formula  case  functional  remark  result
Zn/Si co-doped zinc-blende AlN (8.33% Zn and 8.33% Si, as fractions of cation sites)  zero pressure, one Al₄₀Zn₄Si₄N₄₈ SQS  r2SCAN+rVV10  -  volume per cation site 20.77 Å³
antipolar orthorhombic Pbca ZrO₂ with a cobalt cation fraction of 6.25% and a compensating oxygen-vacancy concentration of 3.12% of O sites  zero pressure, one Zr₃₀Co₂O₆₂ SQS  r2SCAN+rVV10  -  volume per cation site 33.60 Å³; net spin moment of the cell (from a start with parallel spins) 6 μB
Pca2_1 HfO₂:(Al,Gd) with 3.12% Al and 3.12% Gd on the cation sublattice and 1.56% charge-compensating V_O on the O sublattice  σ = 0, Hf₃₀AlGdO₆₃ SQS (one configuration), homogeneous P reversal through Pbcm, O anions traversing the metal planes  r2SCAN+rVV10  4f levels left out  volume per cation site (at the transition state) 32.56 Å³; calculated band gap (at the transition state) 4.14 eV
antipolar orthorhombic Pbca ZrO₂ with an aluminum cation fraction of 6.25% and a compensating oxygen-vacancy concentration of 1.56% of O sites  on a (001) polar-phase template at +1% epitaxial strain, in its own energetically favored orientation, one Zr₃₀Al₂O₆₃ quasirandom configuration  r2SCAN+rVV10  -  volume per cation site 33.66 Å³; mean in-plane stress (positive if tensile) 3.7 GPa
wurtzite ZnO with Na on 4.17% of the cation sites and compensating vacancies on 2.08% of the O sites  stress-free, one quasi-random Zn46Na2O47 cell  r2SCAN+rVV10  -  volume per cation site 23.74 Å³; c/a ratio 1.606; mean internal parameter u 0.3828
zinc blende phase of GaN with 2.08% of the cations and 2.08% of the N atoms removed to form compensating vacancies  no applied stress or strain, modeled with a Ga₄₇N₄₇ cell  r2SCAN+rVV10  -  volume per cation site 22.56 Å³; net spin moment of the cell (from a start with parallel spins) 2 μB
titanium-doped ZrO₂ in the polar Pca2_1 phase, Ti on 6.25% of cation sites  +1% biaxially strained (001) film, disorder represented by a single Zr₃₀Ti₂O₆₄ SQS, concerted polarization flip along the tetragonal pathway  r2SCAN+rVV10  the tetragonal structure is distorted  volume per cation site (at the transition state) 34.25 Å³; calculated band gap (at the transition state) 3.75 eV
polar orthorhombic (Pca21) HfO2 with Al on 6.25% of the cation sites and compensating vacancies on 1.56% of the O sites  (001) film at -3% biaxial strain, one quasi-random Hf30Al2O63 cell, lowest unconstrained path found for polarization reversal in 32 formula units  r2SCAN+rVV10  -  volume per cation site (at the transition state) 31.71 Å³; calculated band gap (at the transition state) 4.43 eV
Gd-doped layered hexagonal AlN (8.33% of cation sites, layers held flat)  -3% biaxial strain relative to the wurtzite phase's (0001) plane, one Al₄₄Gd₄N₄₈ SQS cell  r2SCAN+rVV10  -  volume per cation site 21.89 Å³; c/a ratio 1.741; mean in-plane stress (positive if tensile) -25.5 GPa
6.25 cat.% Gd + 3.12 cat.% Ti co-doped tetragonal HfO₂ (P42/nmc) with compensating O vacancies on 1.56% of O sites  zero pressure, one Hf₂₉Gd₂TiO₆₃ SQS  r2SCAN+rVV10  -  volume per cation site 33.20 Å³
FE-phase HfO₂ (Pca21) with [La] = 6.25% of cation sites, compensating [V_O] = 1.56% of O sites and the dopants filling consecutive cation c-planes one by one  homogeneous switching via polar/spacer layer exchange, stress-free Hf₃₀La₂O₆₃ cell  r2SCAN+rVV10  -  volume per cation site (at the transition state) 35.76 Å³; calculated band gap (at the transition state) 3.99 eV
polar orthorhombic HfO₂ (space group Pca2₁)  -3% biaxial strain relative to the polar phase's (001) plane, lowest-energy orientation for this phase  r2SCAN+rVV10  -  volume per cation site 32.63 Å³; mean in-plane stress (positive if tensile) -5.0 GPa
polar orthorhombic (Pca21) Hf0.5Zr0.5O2 with Ge on 6.25% of the cation sites  (111) film at +1% biaxial strain, one quasi-random Hf15Zr15Ge2O64 cell, lowest unconstrained path found for polarization reversal in 32 formula units  r2SCAN+rVV10  the saddle is unconfirmed  volume per cation site (at the transition state) 33.72 Å³; calculated band gap (at the transition state) 4.68 eV
HfO₂ (polar orthorhombic Pca2₁) doped with Sr on 6.25% of the cation sublattice and charge-balanced by vacancies on 3.12% of O sites  stress-free, single Hf₃₀Sr₂O₆₂ special quasirandom structure, collective polarization reversal through the nonpolar tetragonal intermediate  r2SCAN+rVV10  the tetragonal structure is distorted  volume per cation site (at the transition state) 33.82 Å³; calculated band gap (at the transition state) 4.20 eV
polar Pca2₁ ZrO₂ with cation-site La and anion-site F fractions of 12.5% and 6.25% respectively  σ = 0, Zr₂₈La₄O₆₀F₄ SQS (one configuration), lowest path found for P reversal of 32 f.u., no constraint on the path  r2SCAN+rVV10  -  volume per cation site (at the transition state) 35.79 Å³; calculated band gap (at the transition state) 4.43 eV
P42/nmc tetragonal Hf₀.₅Zr₀.₅O₂:(La,F), La on 6.25% of cation sites, F on 3.12% of anion sites  zero pressure, one Hf₁₅Zr₁₅La₂O₆₂F₂ SQS  r2SCAN+rVV10  -  volume per cation site 34.10 Å³
In-doped zinc-blende GaN (25% of cations replaced)  zero pressure, one Ga₃₆In₁₂N₄₈ SQS  r2SCAN+rVV10  -  volume per cation site 24.51 Å³
HfO₂ (polar orthorhombic Pca2₁) doped with Yb on 18.8% of the cation sublattice and charge-balanced by vacancies on 4.69% of O sites  zero pressure, one Hf₂₆Yb₆O₆₁ SQS  r2SCAN+rVV10  the polar phase is strongly distorted; a more distorted form of the stress-free polar phase is lower  volume per cation site 33.74 Å³; mean polar displacement of the anions from their fluorite sites 0.171 Å
layered hexagonal (held flat) AlN with Y on 8.33% of the cation sites, with the dopants confined to every second basal plane  stress-free, Al44Y4N48 cell  r2SCAN+rVV10  -  volume per cation site 20.67 Å³; c/a ratio 1.279
3.12 cat.% Gd + 3.12 cat.% Ga co-doped tetragonal ZrO₂ (P42/nmc) with compensating O vacancies on 1.56% of O sites  zero pressure, one Zr₃₀GdGaO₆₃ SQS  r2SCAN+rVV10  -  volume per cation site 33.62 Å³
titanium-doped Hf₀.₅Zr₀.₅O₂ in the polar Pca2_1 phase, Ti on 6.25% of cation sites  (111) film biaxially strained by +1%, one Hf₁₅Zr₁₅Ti₂O₆₄ SQS, P reversal in 32 f.u., lowest path found, path unconstrained  r2SCAN+rVV10  -  volume per cation site (at the transition state) 33.53 Å³; calculated band gap (at the transition state) 3.68 eV
polar orthorhombic (Pca21) ZrO₂ with Gd on 3.12% of the cation sites and Nb on 3.12% of the cation sites  σ = 0, Zr₃₀GdNbO₆₄ SQS (one configuration), homogeneous P reversal through Pbcm, O anions traversing the metal planes  r2SCAN+rVV10  4f levels left out  volume per cation site (at the transition state) 33.18 Å³; calculated band gap (at the transition state) 3.75 eV
cerium-doped ZrO₂ in the polar Pca2_1 phase, Ce on 6.25% of cation sites  stress-free cell, one SQS of composition Zr₃₀Ce₂O₆₄, uniform +P to -P reversal, polar ↔ spacer layers  r2SCAN+rVV10  -  volume per cation site (at the transition state) 34.41 Å³; calculated band gap (at the transition state) 2.59 eV
tetragonal (P42/nmc) ZrO2 with Sc on 6.25% of the cation sites and compensating vacancies on 1.56% of the O sites  clamped to the polar phase's (111) plane at +3% biaxial strain, in its own lowest orientation, one quasi-random Zr30Sc2O63 cell  r2SCAN+rVV10  the tetragonal cell is distorted, and is tetragonal only on average  volume per cation site 34.51 Å³; mean in-plane stress (positive if tensile) 4.2 GPa
Ca/Si co-doped zinc-blende GaN (4.17% Ca and 4.17% Si, as fractions of cation sites)  zero pressure, one Ga₄₄Ca₂Si₂N₄₈ SQS  r2SCAN+rVV10  -  volume per cation site 22.85 Å³
rock-salt AlN co-doped with 4.17 at.% Mg and 4.17 at.% Si (cation basis)  zero pressure, one Al₄₄Mg₂Si₂N₄₈ SQS  r2SCAN+rVV10  -  volume per cation site 16.46 Å³
polar orthorhombic (Pca21) HfO2 with Gd on 3.12% of the cation sites and Ta on 3.12% of the cation sites  stress-free, one quasi-random Hf30GdTaO64 cell, uniform polarization reversal through the tetragonal structure  r2SCAN+rVV10  4f levels left out  volume per cation site (at the transition state) 33.38 Å³; calculated band gap (at the transition state) 4.53 eV
Ge-substituted polar orthorhombic ZrO₂ (6.25% of cation sites) with plane-by-plane dopant filling of adjacent cation planes normal to the Pca2_1 c axis  mechanically free, Zr₃₀Ge₂O₆₄ cell, homogeneous polarization reversal along the pathway through the tetragonal polymorph  r2SCAN+rVV10  -  volume per cation site (at the transition state) 33.92 Å³; calculated band gap (at the transition state) 4.50 eV
Y-doped layered hexagonal AlN (16.7% of cation sites, layers held flat)  0% biaxial strain relative to the wurtzite phase's (0001) plane, one Al₄₀Y₈N₄₈ SQS cell  r2SCAN+rVV10  -  volume per cation site 21.01 Å³; c/a ratio 1.448; mean in-plane stress (positive if tensile) -24.8 GPa
Pca2_1 Hf₀.₅Zr₀.₅O₂:Nb with 12.5% Nb and 3.12% charge-compensating vacancies, both on the cation sublattice  σ = 0, Zr₁₄Hf₁₃Nb₄O₆₄ SQS (one configuration), lowest path found for P reversal of 32 f.u., no constraint on the path  r2SCAN+rVV10  -  volume per cation site (at the transition state) 33.51 Å³; calculated band gap (at the transition state) 3.53 eV
polar orthorhombic (Pca21) HfO₂ with La on 3.12% of the cation sites and Ta on 3.12% of the cation sites  σ = 0, Hf₃₀LaTaO₆₄ SQS (one configuration), homogeneous P reversal through Pbcm, O anions traversing the metal planes  r2SCAN+rVV10  -  volume per cation site (at the transition state) 32.65 Å³; calculated band gap (at the transition state) 4.24 eV
wurtzite AlN doped with Si (6.25% of cation sites), charge-compensated by cation vacancies (2.08% of cation sites)  zero stress, one Al₄₄Si₃N₄₈ SQS supercell, coherent switching path through the planar layered-hexagonal structure  r2SCAN+rVV10  -  volume per cation site (at the transition state) 19.35 Å³; c/a ratio (at the transition state) 1.294; calculated band gap (at the transition state) 3.65 eV